First-principles data

Li3Gd5Pt3Te9 [P31m] was studied in r2SCAN+rVV10, where its ρ equals 7.50 g/cc, its formation energy with respect to competing phases equals 78 meV per atom and its energy of cohesion equals 4.63 eV/atom.
Cs2NaCrF5 [P4/mmm] was studied in r2SCAN meta-GGA, where its ρ equals 4.28 g/cc, its formation energy with respect to competing phases equals 82 meV per atom and its energy of cohesion equals 4.04 eV/atom.